In2H2O2SeS (Pm) was studied in HSE06 hybrid DFT (remark: doubtful: it includes the strain energy of another functional's geometry), where its energy of mixing from InHOSe and InHOS in the P21/m structure equals 4.893 meV/atom.